DFT results

MgCdZn4O6 [Pm, monoclinic], V(O)× (site 4 of 6), 24-atom supercell, elemental reference states by r2SCAN+D3(BJ)-ATM => defect formation enthalpy ΔHf 2.84 eV
Hf4NbN4 [I4/m, tetragonal], H(i)×, 36-atom supercell, elemental reference states by rVV10 (remark: doubtful: it includes the strain energy of another functional's geometry) => defect formation enthalpy ΔHf -0.40 eV
InGaAsSb [Cm, monoclinic], In(Sb)× (next to 2 Ga and 2 In), 36-atom supercell, elemental reference states by r2SCAN+rVV10 => defect formation enthalpy ΔHf 1.32 eV
TiMnO4 [Cccm], neutral O vacancy (next to 1 Mn and 2 Ti), 36-atom cell, from the pure elements by r2SCAN+rVV10 (remark: doubtful: it includes the strain energy of another functional's geometry) => defect formation enthalpy ΔHf 3.70 eV